## amorphous InGaZnO4, O atom (neighbours Ga at 1.83 Å (which has 4 O), Ga at 1.88 Å (4 O), Zn at 1.97 Å (4 O); 2.42 Å from the defect) at interstitial H (charge 0; as H on metal; nearest metals Zn at 1.7 Å, Zn at 2.7 Å, Zn at 2.8 Å, Ga at 2.9 Å and Zn at 3.0 Å)
r²SCAN results
remark: a learned potential made the glass; this form is never the stable one in HSE06
net s spin on the atom (in its PAW sphere): 0.008 electrons
net p spin on the atom (in its PAW sphere): 0.079 electrons